| Crystal | System | Functional | max. bond angle F-Hf-O [deg] |
|---|---|---|---|
| gaseous HfF4(OMe2) | name: (dimethyl ether)tetrafluorohafnium | ωB97X-D3(BJ) | 180 |